According to DFT (r2SCAN), an In atom (bonded to 5 O; 3.18 Å from the defect) at interstitial H (charge +1; as a hydroxyl; nearest metals Zn at 2.3 Å, In at 2.6 Å, In at 2.7 Å, In at 2.9 Å and In at 2.9 Å) in a-InGaZnO (In:Ga:Zn = 2:1:1) (remark: such values missed their lab check, which had only other elements; a learned potential made the glass) has a ¹¹⁵In quadrupolar coupling constant C_Q of 208 MHz and an EFG asymmetry parameter η of 0.41.

According to DFT (r2SCAN), an In atom (bonded to 6 O; 2.60 Å from the defect) at an O vacancy (charge +2; the missing O was bonded to 3 In and 1 Zn; nearest metals Zn at 1.9 Å, In at 2.3 Å, In at 2.6 Å, In at 2.7 Å and In at 3.2 Å) in amorphous In-Zn-O with In:Zn = 2:1 (remark: such values missed their lab check, which had only other elements; a learned potential made the glass) has a ¹¹⁵In quadrupolar coupling constant C_Q of -278 MHz and an EFG asymmetry parameter η of 0.50.

At the DFT (r2SCAN) level, an In atom (bonded to 6 O at 2.03 to 2.28 Å) in reduced-density amorphous InGaZnO4 (ρ = 4.75 g cm⁻³) (pristine, quenched model 7) (remark: such values missed their lab check, which had only other elements; a learned potential made the glass) shows a ¹¹⁵In quadrupolar coupling constant C_Q of -165 MHz and an EFG asymmetry parameter η of 0.68.

At the r2SCAN with semicore states level, an In atom (bonded to 6 O at 2.10 to 2.29 Å) in a-InGaZnO (In:Ga:Zn = 4:2:3) (pristine, quenched model 1) (remark: such values missed their lab check, which had only other elements; a learned potential made the glass) shows a ¹¹⁵In quadrupolar coupling constant C_Q of -116 MHz.

According to DFT (r2SCAN), an In atom (bonded to 6 O; 2.68 Å from the defect) at interstitial H (charge -1; as H on metal; nearest metals Ga at 1.8 Å, In at 2.0 Å, In at 2.7 Å, In at 3.1 Å and In at 3.4 Å) in amorphous In-Ga oxide (In:Ga = 1:1) (remark: such values missed their lab check, which had only other elements; a learned potential made the glass; usually not the lowest form at this charge; includes a lasting rearrangement of the glass) has a ¹¹⁵In quadrupolar coupling constant C_Q of -173 MHz and an EFG asymmetry parameter η of 0.49.

At the HSE06 on r2SCAN geometries level, an In atom (neighbours O at 2.06, 2.08, 2.13, 2.20 and 2.28 Å; nearest metal Zn at 3.10 Å; 2.53 Å from the defect) at interstitial H (charge +1; as a hydroxyl; nearest metals In at 2.5 Å, Zn at 2.7 Å, In at 2.8 Å, Ga at 2.9 Å and In at 3.1 Å) in a-InGaZnO (In:Ga:Zn = 2:1:2) (remark: such values missed their lab check, which had only other elements; a learned potential made the glass; the sign means little, as η is near 1) shows a ¹¹⁵In quadrupolar coupling constant C_Q of 357 MHz and an EFG asymmetry parameter η of 1.

According to HSE06 on r2SCAN geometries, an In atom (bonded to 6 O; to 5 O without the defect; 3.94 Å from the defect) at interstitial H (charge -1; as H on metal; nearest metals Zn at 1.7 Å, Zn at 1.8 Å, In at 2.6 Å, In at 2.9 Å and Ga at 3.0 Å) in a-InGaZnO (In:Ga:Zn = 5:1:6) (remark: such values missed their lab check, which had only other elements; a learned potential made the glass; usually not the lowest form at this charge) has a ¹¹⁵In quadrupolar coupling constant C_Q of 356 MHz.

At the r2SCAN with semicore states level, an In atom (bonded to 5 O at 2.06 to 2.29 Å) in am-In2O3 (pristine, quenched model 1) (remark: such values missed their lab check, which had only other elements; a learned potential made the glass) shows a ¹¹⁵In quadrupolar coupling constant C_Q of 413 MHz.

According to DFT (r2SCAN), an In atom (bonded to 6 O; 3.99 Å from the defect) at an O vacancy (charge 0; the missing O was bonded to 4 In; nearest metals In at 2.0 Å, In at 2.1 Å, In at 2.3 Å, In at 2.4 Å and In at 3.5 Å) in amorphous In-Zn-O with In:Zn = 5:1 (remark: such values missed their lab check, which had only other elements; a learned potential made the glass; it may ionize in a larger cell) has a ¹¹⁵In quadrupolar coupling constant C_Q of -141 MHz and an EFG asymmetry parameter η of 0.76.

At the DFT (r2SCAN) level, an In atom (bonded to 6 O at 2.11 to 2.29 Å) in a-InGaZnO (In:Ga:Zn = 4:1:1) (pristine, quenched model 2) (remark: such values missed their lab check, which had only other elements; a learned potential made the glass) shows a ¹¹⁵In quadrupolar coupling constant C_Q of -122 MHz and an EFG asymmetry parameter η of 0.54.

At the HSE06 on r2SCAN geometries level, an In atom (bonded to 6 O at 2.10 to 2.34 Å) in amorphous In-Ga-Zn oxide (In:Ga:Zn = 1:3:2) (defect-free, quenched sample 3) (remark: such values missed their lab check, which had only other elements; a learned potential made the glass) shows a ¹¹⁵In quadrupolar coupling constant C_Q of 274 MHz.

At the DFT (r2SCAN) level, an In atom (bonded to 5 O; 3.83 Å from the defect) at an O vacancy (charge 0; the missing O was bonded to 3 In and 1 Zn; nearest metals Zn at 1.5 Å, In at 2.0 Å, In at 2.4 Å, In at 2.7 Å and In at 3.4 Å) in a-InGaZnO (In:Ga:Zn = 3:1:2) (remark: such values missed their lab check, which had only other elements; a learned potential made the glass; includes a lasting rearrangement of the glass) shows a ¹¹⁵In quadrupolar coupling constant C_Q of -173 MHz and an EFG asymmetry parameter η of 0.22.

According to HSE06 on r2SCAN geometries, an In atom (bonded to 6 O; 2.60 Å from the defect) at interstitial H (charge -1; as a hydroxyl; nearest metals In at 2.6 Å, In at 2.6 Å, Zn at 2.7 Å, In at 2.7 Å and Zn at 2.7 Å) in amorphous In-Zn-O with In:Zn = 1:1 (remark: such values missed their lab check, which had only other elements; a learned potential made the glass; the structure isn't a minimum in HSE06; it may ionize in a larger cell; metals trap two of the electrons, and in HSE06 such forms are almost never as stable as charge +1; includes a lasting rearrangement of the glass) has a ¹¹⁵In quadrupolar coupling constant C_Q of 111 MHz.

At the DFT (r2SCAN) level, an In atom (bonded to 5 O; 3.99 Å from the defect) at an O vacancy holding two H (charge 0; as two H on metals; the missing O was bonded to 4 In; nearest metals In at 2.3 Å, In at 2.6 Å, In at 2.6 Å, In at 2.8 Å and Zn at 3.0 Å) in amorphous In-Zn-O with In:Zn = 1:2 (remark: such values missed their lab check, which had only other elements; a learned potential made the glass) shows a ¹¹⁵In quadrupolar coupling constant C_Q of 227 MHz and an EFG asymmetry parameter η of 0.36.

According to HSE06 on r2SCAN geometries, an In atom (bonded to 5 O at 2.07 to 2.21 Å) in amorphous In-Ga-Zn oxide (In:Ga:Zn = 10:1:1) (defect-free, quenched sample 2) (remark: such values missed their lab check, which had only other elements; a learned potential made the glass) has a ¹¹⁵In quadrupolar coupling constant C_Q of 372 MHz.

At the DFT (r2SCAN) level, an In atom (bonded to 5 O; to 6 O without the defect; 3.02 Å from the defect) at an O vacancy (charge 0; the missing O was bonded to 2 In, 1 Ga and 1 Zn; nearest metals Ga at 1.7 Å, Zn at 1.7 Å, In at 2.5 Å, In at 3.0 Å and Ga at 3.5 Å) in a-InGaZnO (In:Ga:Zn = 5:1:3) (remark: such values missed their lab check, which had only other elements; a learned potential made the glass) shows a ¹¹⁵In quadrupolar coupling constant C_Q of 390 MHz and an EFG asymmetry parameter η of 0.47.